DFT results

formula & symmetry & theory & shortest bond length from Pb to its first coordination sphere [Å] & maximum first-shell Pb–neighbour separation r$_{max}$ [Å] \\
\hline
SrCaSnPbTe4 & P2/m & DFT-HSE06 & 3.288 & 3.293 \\